[transition-state theory on optB88-vdW//r2SCAN+rVV10] pristine Ir(111), reaction MoO2Cl2 → MoO2Cl* + Cl*, 1.02 nm² supercell, gas pressure 10 Pa (remark: r2SCAN+rVV10 missed its lab check on sticking probabilities; a higher saddle may lie on the way; the adsorbed molecule has a nearly broken bond; the product can fall back, so it assumes a further step that takes 1 s): log10 of the net turnover frequency in s⁻¹ at 150 °C, neglecting competing reactions = 2.3, log10 of the net turnover frequency in s⁻¹ at 250 °C, neglecting competing reactions = 1.9, log10 of the net turnover frequency in s⁻¹ at 350 °C, neglecting competing reactions = 1.2, log10 of the net turnover frequency in s⁻¹ at 450 °C, neglecting competing reactions = -0.7
[r2SCAN-D4//PBE0-D3(BJ)] gas-phase reaction SiH3(SMe) → SiH2 + MeSH (remark: not checked against measurements; the saddle lies below the separated products): one-step enthalpic barrier at 298 K = 231.7 kJ/mol